m-zirconia, Ge(Zr) defect, charge 0, atom: O with 1 Ge at 1.86 Å and 2 Zr at 2.08 to 2.19 Å, 1.9 Å from the defect
functional: HSE06 ΔSCF on r²SCAN geometries
remark: such values missed their lab check
O 1s XPS chemical shift vs. the equivalent site in the defect-free crystal: 0.27 eV
O 1s core-level shift with respect to the site-averaged pristine bulk value: 0.02 eV

antimony substituting for a threefold-coordinated silicon atom bonded to three nitrogen atoms close to the interface of SiO₂ on Si₃N₄, z = 6.8 Å into amorphous Si₃N₄, with z = 0 at interface 1
functional: HSE06
remark: one site in one model; the defect moves or rebonds away from this site; this method missed its lab check
thermodynamic charge-state transition energy (0/-2) measured from the valence band top of amorphous Si₃N₄: 2.78 eV

Si-C bond breaking by HF₂⁻ in the water-solvated SiF₃-CH₃ cluster model of a low-permittivity organosilicate, 1 further explicit water, etchant at 1 mol/L, associative path
functional: ωB97M-V/SMD//B3LYP-D4
remark: this method missed its lab check; the change with temperature is unreliable; B3LYP-D4 and ωB97M-V disagree, so the saddle may be misplaced; with so few waters the separated reactants lie too high, so the etchant seems too reactive
Gibbs free energy barrier at 80 °C (largest rise from the reactants or any preceding minimum): 131.0 kJ mol⁻¹
lg(k/s⁻¹) per bond from Eyring theory at 80 °C and c(etchant) = 1 mol/L: -6.5

In–Hf pair (neutral atoms, isolated), minimum-energy electronic state among those found
functional: scalar-relativistic r²SCAN
gap from the lowest to the next electron configuration found with the atoms 1.5 Å apart: 0.04 eV
gap from the lowest to the next electron configuration found with the atoms 1.6 Å apart: 0.03 eV
gap from the lowest to the next electron configuration found with the atoms 1.8 Å apart: 0.01 eV
gap from the lowest to the next electron configuration found with the atoms 2 Å apart: 0.19 eV
gap from the lowest to the next electron configuration found with the atoms 2.2 Å apart: 0.13 eV
gap from the lowest to the next electron configuration found with the atoms 2.4 Å apart: 0.08 eV